ZnTe (space group F-43m) doped with 5.6×10²⁰ cm⁻³ Cu occupying 3.12% of the Zn sublattice (periodic array of neutral dopants, at the undoped r2SCAN+rVV10 lattice, no spin-orbit coupling) was studied in LAK on r²SCAN geometries (remark: the same calculation in HSE06 missed its lab check), where its calculated change in the band gap on doping (between the host-like band edges) equals -0.115 eV. yttrium in place of an tungsten atom in amorphous W64B20N16 (mean over sites) was studied in RPBE on r²SCAN geometries (remark: not checked against measurements; a learned potential made the glass; only 2 sites gave a value; sites were chosen for an easy hop of the host's atom), where its binding energy to a neighbouring W vacancy (positive if they attract) equals 0.93 eV. Cu on the Zn site (Cu_Zn) in ordered Mg0.5Zn0.5O [Pmc2_1, No. 26] (an ordered alloy, in the growth that favours it most, with chemical potentials relative to the elements of 0 eV for Cu and -1.71 eV for Zn) was studied in r²SCAN with HSE06 band edges (remark: the host itself is unstable; the chemical potentials are unsure; not checked against measurements), where its formation energy with Fermi level at valence band top (charge +1) equals -0.32 eV, its formation energy with Fermi level at valence band top (charge 0) equals 0.89 eV, its formation energy with Fermi level at valence band top (charge -1) equals 4.13 eV and its formation energy with Fermi level in mid gap equals 0.89 eV. Within PBEsol + Landauer transport, substitutional Ni on Al sites at the Σ3 (111)[1-10] STGB in CsCl-structured RuAl (6.49 solute atoms per nm²) (remark: the same calculation in r2SCAN missed its lab check on pure metals' clean boundaries; the functionals differ widely on the added resistance; the functionals differ on the solute's moment; may not be converged; its magnetic state is unsure) is found to have a specific resistance of one spin channel alone (spin up) of 3.52 fΩ m² and a specific resistance of one spin channel alone (spin down) of 3.52 fΩ m². A Ga atom (bonded to 3 N at 1.87 to 1.89 Å; 6.6 Å from the defect's centre; 1.0 Å into the GaN from the interface at the Ga face (0001) of GaN) at an O vacancy with added H (charge +3; 1.6 Å into the amorphous SiO2 from the interface at the Ga face (0001) of GaN) in a stack of SiO2/GaN structure with polar interfaces was studied in HSE06 ΔSCF (remark: atoms' shifts narrowly missed their lab check; one small model of the interface; atoms move off their sites; the passivant doesn't stay bonded at the defect), where its core-level Ga 2p binding-energy shift (relative to the same atom without the defect) equals 1.21 eV. Within r²SCAN molecular dynamics, the recoil ejection of Mg from the surface of MgO(100), initially bare, with O swapped for 2 F at 11.4 nm⁻² (kick along the outward normal to the Mg atom, which has 5 Mg-F bonds to the surface and lies 0.45 Å below the highest atom, 1.41 nm² cell at 0 K, one trajectory after a recoil of 15.9 eV) is found to have a magnetic moment within the Mg's atomic spheres (at 44.31 fs) of 0.22 μB, a magnetic moment within the Mg's atomic spheres (at 53.59 fs) of 0.23 μB, a magnetic moment within the Mg's atomic spheres (at 66.15 fs) of 0.17 μB, a magnetic moment within the Mg's atomic spheres (at 80.01 fs) of 0.17 μB and a magnetic moment within the Mg's atomic spheres (at 92.56 fs) of 0.16 μB. Within r²SCAN on HSE06 geometries, the Sc-N pair (Sc_Ga–N_i) in GaN (gallium(III) nitride) (charge +1, spin 1, about Cs symmetry, nucleus: N with 4 Ga at 1.90 to 1.96 Å, 2.82 Å from the atom with the most spin, mean of 2 alike) (remark: the sign means little, as η is near 1) is found to have a quadrupole coupling eQVzz/h of ¹⁴N of -0.57 MHz. Within HSE06 on r²SCAN geometries, an O atom (bonded to 1 Ga and 3 Zn at 1.84 to 2.11 Å) (the lower in coupling of 2 such) in a-Ga-Zn-O (cation ratio Ga:Zn = 1:1) (defect-free, quenched sample 7) (remark: such values missed their lab check; a learned potential made the glass) is found to have a quadrupole coupling C_Q of ¹⁷O of -2.79 MHz. Within HSE06 on r²SCAN geometries, a Zn atom (bonded to 5 O; 3.92 Å from the defect) at interstitial H (charge -1; as H on metal; nearest metals Zn at 1.6 Å, In at 1.9 Å, Zn at 2.1 Å, Zn at 2.6 Å and Zn at 3.2 Å) in a-In-Zn-O (cation ratio In:Zn = 1:2) (remark: such values missed their lab check; a learned potential made the glass; usually not the lowest form at this charge) is found to have a quadrupole coupling C_Q of ⁶⁷Zn of -12.1 MHz. Within hybrid DFT (HSE06), an O vacancy with added NH near the a-SiO2/a-InGaZnO4 interface (2.2 Å into the amorphous InGaZnO4 from interface 1) (remark: one site in one model; the passivant doesn't stay bonded at the defect) is found to have a net spin moment (charge state +6) of 0.00 μB. An O atom (neighbours Ga at 1.86 Å (which has 4 O), In at 2.04 Å (5 O), In at 2.31 Å (5 O); 1.98 Å from the defect) at an O vacancy (charge +2; the missing O was bonded to 1 In and 2 Ga; nearest metals Ga at 2.2 Å, In at 2.2 Å, Ga at 2.8 Å, Zn at 3.0 Å and In at 3.1 Å) in amorphous In-Ga-Zn-O (In:Ga:Zn = 2:3:1) was studied in r²SCAN with half a core hole (remark: such values missed their lab check; a learned potential made the glass), where its shift of the onset of the O K-edge absorption (relative to the same atom without the defect) equals -0.48 eV and its shift of the centroid of the O K-edge absorption (relative to the same atom without the defect) equals -0.21 eV. a bilayer of GaSe-type Ga2SSe (Se-Ga-Ga-S from the bottom) on PtSe2 with its upper layer shifted 5/6 of the cell's long diagonal from AbC CaaC stacking (sites lettered from the bottom, anions in capitals, strained to a common lattice, AbC AbbA is at 1/3) was studied in r²SCAN+rVV10 (remark: not checked against measurements), where its energy relative to AbC AbbA stacking equals 40.61 meV per unit cell, its interlayer spacing between the facing atomic planes equals 3.600 Å and its electrostatic potential step (vacuum above minus below) equals -123.9 mV.